DFT results

ordered MgCd<sub>0.5</sub>Zn<sub>0.5</sub>SO in Pm, nitrogen on the oxygen site (N<sub>O</sub>) (next to 2 Mg), x_N = 25% by DFT (PBEsol) -> calculated widest gap in the density of states around E<sub>F</sub> 0.708 eV, calculated HOMO-LUMO energy gap ΔE<sub>HL</sub> 0.000 eV